HSE06-D3(BJ)//r²SCAN+rVV10 with a CCSD(T) cluster correction gives the etch step (*O)3SiF + HF(g) + HF(g) → (*O)2SiF2 + *OH + HF(g) (HF breaking the Si-O back bond, with a second HF as the proton's relay) on α-cristobalite SiO2(101) with 4.9 NH2 per 100 Å² (supercell cross-section 1.63 nm²) (remark: not checked against measurements; the surface is metastable, as it has a lower form) a co-adsorption energy of the two reactant molecules (negative if bound) of -1.05 eV, a relative energy of the separated products (separated reactants = 0) of 0.33 eV and a reaction energy from separated reactants to adsorbed products of -0.20 eV.